Calculated properties

With HSE06, we obtain for rhombohedral BaPdZn2 (space group R3m, #160) a density of states N(E) averaged over approximately EF ± 0.4 eV of 0.442 states/eV per atom.
Calculations on a neutral Sr vacancy (V_Sr) (site 6 of 7) in tetragonal BaSr15 (space group P4/mmm, #123) (32-site supercell) with r²SCAN yield an average nearest-neighbor outward relaxation at the defect site of -0.032 Å and a maximum host-atom displacement of 0.145 Å.
Calculations on monoclinic RhCo5Ni (space group Cm, #8) with PBEsol yield a lattice parameter a of 4.342 Å, a unit-cell parameter b of 2.513 Å, a c lattice constant of 14.20 Å, a theoretical density of 9.831 g/cc, an avg. NN distance rNN of 2.442 Å and a mean interatomic distance between rhodium and its 12 nearest neighbouring atoms of 2.547 Å.
Calculations on trigonal Tl2ZrF6 (space group P-3m1, #164) with r²SCAN yield a computed max. energy gap near EF of 5.367 eV and a computed highest occupied to lowest unoccupied eigenvalue gap of 5.367 eV.